First-principles data

compound  symmetry  theory  result
BaNiRhGe2 (barium nickel rhodium germanide)  I-4m2  DFT (r2SCAN)  Ba 5p PDOS per atom integrated over occupied states 6.0; barium 5p band centre (filled states only, Fermi level at zero) -14.04 eV; Ni 3d PDOS per atom integrated over occupied states 8.9; nickel 3d band centre (filled states only, Fermi level at zero) -2.24 eV; Rh 4d PDOS per atom integrated over occupied states 8.4; rhodium 4d band centre (filled states only, Fermi level at zero) -3.21 eV
Ba2In2As2P  C2/m  r²SCAN+rVV10  Ba 5p PDOS per atom integrated over occupied states 6.0; barium 5p band centre (filled states only, Fermi level at zero) -12.94 eV; In 5s PDOS per atom integrated over occupied states 1.1; indium 5s band centre (filled states only, Fermi level at zero) -5.84 eV; In 5p PDOS per atom integrated over occupied states 1.9; As 4s PDOS per atom integrated over occupied states 1.7
IrCuIn4  I4/mcm  DFT (r2SCAN)  In 5p PDOS per atom integrated over occupied states 2.0; indium 5p band centre (filled states only, Fermi level at zero) -3.71 eV
BiFeO3 (bismuth ferrite)  C2/m  r²SCAN+U  Bi 6s PDOS per atom integrated over occupied states 1.8; Bi 6s-band center vs. VBM (occupied states) -8.43 eV; Bi 6p PDOS per atom integrated over occupied states 1.3; Bi 6p-band center vs. VBM (occupied states) -3.62 eV; Fe 3d PDOS per atom integrated over occupied states 5.7; Fe 3d-band center vs. VBM (occupied states) -5.58 eV